Computed values

Calculations on Ga3AlO6 (No. 146) with DFT-PBE yield a ΔE_f of -2.1 eV/atom. Calculations on Ge4STe2Se (No. 6) with DFT (LDA) yield a ΔE_f of -0.1 eV/atom. With WC, we obtain for HfTi2C3 (No. 71) (remark: doubtful: it includes the strain energy of another functional's geometry) a ΔE_f of -1.0 eV/atom. With DFT (LDA), we obtain for Pb4SnSe5 (No. 139) a ΔE_f of -0.5 eV/atom.